DFT results

Ir2ZrSi, (001) surface slab, about 10 Å thick, orientation given in the ordered crystal's axes, with ruthenium in place of the outermost iridium by r2SCAN => density of electronic states g(E) within roughly 0.2 eV on either side of the Fermi level 0.709 states/eV per atom
ordered InAs0.5Sb0.5 (space group C2/m, no. 12), (100) slab, d_slab = 13.5 Å by r2SCAN => mean nearest-neighbour distance 2.760 Å, slab thickness between the outermost nuclei 12.48 Å, shortest interatomic distance 2.656 Å
BaRh2Sb (space group R-3m), (11-20) surface, 6.7 Å film by r2SCAN => surface formation energy 1.00 J/m²
GaNi2Y2 (space group Immm, no. 71), (100) slab, d_slab = 6.2 Å by PBEsol => density of electronic states g(E) within roughly 0.2 eV on either side of the Fermi level 0.812 states/eV per atom
Nb (space group P63/mmc), Ta substituting for Nb (16-fold site), 1 in 36 by optB88-vdW => density of electronic states g(E) within roughly 0.4 eV on either side of the Fermi level 0.883 states/eV per atom
YFeGe2 (space group R-3m) by PBEsol (remark: not the ground state) => lattice parameter a 3.997 Å, cell length c 14.78 Å, D_calc 7.064 g/cc, mean nearest-neighbour distance 2.537 Å, shortest interatomic distance 2.422 Å
PdNiHf10 (space group C2/m, no. 12) by PBEsol (remark: doubtful: the cell and its end members may not have kept one structure) => energy of mixing ΔE_mix (reference states: Hf5Pd and Hf5Ni, both in space group Cmmm) 6.911 meV per atom
Al4PtIr3 (space group P4/mmm, no. 123), (110) slab, d_slab = 8.2 Å by MS-PBEl => vacuum work function 5.06 eV